transition-state theory on ωB97M-V//r2SCAN+rVV10 run on clean InP(001) with the (2×4) mixed-dimer reconstruction, reaction H2S(g) → SH* + H* (dissociative adsorption; SH goes to the In atom and H to the P atom) at the two atoms of one dimer (bare In and bare P), surface supercell of 2.77 nm² (remark: r2SCAN+rVV10 missed its lab check on barriers) finished: log10(rate/s⁻¹) per free site from the gas at 1 Torr, 400 °C = 2.1, log10(rate/s⁻¹) per free site from the gas at 1 Torr, 550 °C = 2.2, log10(rate/s⁻¹) per free site from the gas at 1 Torr, 700 °C = 2.4, log₁₀ of the first-order rate constant for reaction from the adsorbed state, in s⁻¹, at 400 °C = 7.9, log₁₀ of the first-order rate constant for reaction from the adsorbed state, in s⁻¹, at 550 °C = 8.5, log₁₀ of the first-order rate constant for reaction from the adsorbed state, in s⁻¹, at 700 °C = 9.0